LAK on r²SCAN geometries gives Si3Ge (P-4m2) with Se on 6.25% of the Ge sites (7.5×10²⁰ cm⁻³) (ordered alloy, periodic array of neutral dopants, at the undoped r2SCAN lattice, no spin-orbit coupling) (remark: not checked against measurements; its carriers are neither clearly free nor bound) a calculated mean energy of the impurity band in the gap (above the valence band edge) of 0.98 eV, a calculated bottom of the impurity band in the gap (above the valence band edge) of 0.64 eV, a calculated top of the impurity band in the gap (above the valence band edge) of 1.18 eV, a filling of the impurity band in the gap of 97 %, a share on Se of the impurity band in the gap of 13 % and a share on Se's neighbors of the impurity band in the gap of 36 %.

LAK on r²SCAN geometries gives 1.56 at.% O-substituted Ge (Fd-3m, impurity density 6.8×10²⁰ cm⁻³) (periodic array of neutral dopants, at the undoped r2SCAN lattice, site symmetry mm2, no spin-orbit coupling, conduction band edge taken at L) (remark: not checked against measurements; another form is close in energy, and other methods may prefer it) a calculated mean energy of the impurity band in the gap (above the valence band edge) of 0.21 eV, a calculated bottom of the impurity band in the gap (above the valence band edge) of -0.05 eV, a calculated top of the impurity band in the gap (above the valence band edge) of 0.48 eV, a filling of the impurity band in the gap of 1 %, a share on O of the impurity band in the gap of 3 % and a share on O's neighbors of the impurity band in the gap of 40 %.